A two-dimensional structure of Ta2S (space group P4/nmm, #129) (2L) was studied in HSE06+D3(BJ), where its calculated band gap equals 0.0 eV.